Computed values

Q: What does r2SCAN+U give for LuPu2O6 [Immm, no. 71]?
A: The Pu 5f electron count per atom (filled states) is 4.7, the centre of gravity of the occupied Pu 5f states with respect to the Fermi energy is -1.94 eV, the O 2p electron count per atom (filled states) is 4.7 and the centre of gravity of the occupied O 2p states with respect to the Fermi energy is -3.12 eV.

Q: What does r2SCAN meta-GGA give for Hf3Rh4Si4 [Immm, no. 71]?
A: The Hf 5d electron count per atom (filled states) is 3.1, the centre of gravity of the occupied Hf 5d states with respect to the Fermi energy is -2.92 eV, the Rh 4d electron count per atom (filled states) is 8.3, the centre of gravity of the occupied Rh 4d states with respect to the Fermi energy is -3.33 eV, the Si 3p electron count per atom (filled states) is 2.9 and the centre of gravity of the occupied Si 3p states with respect to the Fermi energy is -4.02 eV.

Q: What does r2SCAN meta-GGA give for La2Pd3Sn2 [C2/m, no. 12]?
A: The Sn 5s electron count per atom (filled states) is 1.4, the centre of gravity of the occupied Sn 5s states with respect to the Fermi energy is -7.47 eV, the Sn 5p electron count per atom (filled states) is 2.7 and the centre of gravity of the occupied Sn 5p states with respect to the Fermi energy is -2.49 eV.

Task: estimate the r2SCAN+rVV10 result for C4H5N3BrCl [P-1].
Answer: C 2p electron count per atom (filled states) 2.3, barycentre of the filled part of the C 2p band referenced to the valence band edge Ev -5.95 eV, H 1s electron count per atom (filled states) 0.5, barycentre of the filled part of the H 1s band referenced to the valence band edge Ev -7.19 eV, N 2p electron count per atom (filled states) 3.5 and barycentre of the filled part of the N 2p band referenced to the valence band edge Ev -5.41 eV

Task: estimate the r2SCAN meta-GGA result for CeNi4PdH7 [F-43m, no. 216].
Answer: Ce 5d electron count per atom (filled states) 2.1, centre of gravity of the occupied Ce 5d states with respect to the Fermi energy -4.00 eV, Ce 4f electron count per atom (filled states) 1.2, centre of gravity of the occupied Ce 4f states with respect to the Fermi energy -0.34 eV, Ni 3d electron count per atom (filled states) 8.9 and centre of gravity of the occupied Ni 3d states with respect to the Fermi energy -2.00 eV

Q: What does r2SCAN+U give for CaMg14TiO16 [P4/mmm]?
A: The Ti 3d electron count per atom (filled states) is 2.6, the barycentre of the filled part of the Ti 3d band referenced to the valence band edge Ev is -1.83 eV, the O 2p electron count per atom (filled states) is 5.5 and the barycentre of the filled part of the O 2p band referenced to the valence band edge Ev is -5.80 eV.

Task: estimate the r2SCAN meta-GGA result for Co2Ni [C2/m, no. 12].
Answer: Co 3d electron count per atom (filled states) 7.7, centre of gravity of the occupied Co 3d states with respect to the Fermi energy -2.99 eV, Ni 3d electron count per atom (filled states) 8.8 and centre of gravity of the occupied Ni 3d states with respect to the Fermi energy -2.38 eV

Q: What does r2SCAN meta-GGA give for CsAu3Si [C2/m, no. 12]?
A: The Cs 5p electron count per atom (filled states) is 6.0, the centre of gravity of the occupied Cs 5p states with respect to the Fermi energy is -10.13 eV, the Au 5d electron count per atom (filled states) is 9.7, the centre of gravity of the occupied Au 5d states with respect to the Fermi energy is -4.76 eV, the Si 3p electron count per atom (filled states) is 3.3 and the centre of gravity of the occupied Si 3p states with respect to the Fermi energy is -3.80 eV.